MgZr2Zn (P4mm) was studied in r²SCAN, where its reflectance (450 nm) equals 55 %, its reflectance (550 nm) equals 56 %, its reflectance (633 nm) equals 58 % and its reflectance (650 nm) equals 58 %.
Ag2Ga2Sn (#127) was studied in r²SCAN, where its reflectance (450 nm) equals 83 %, its reflectance (550 nm) equals 84 %, its reflectance (633 nm) equals 87 % and its reflectance (650 nm) equals 87 %.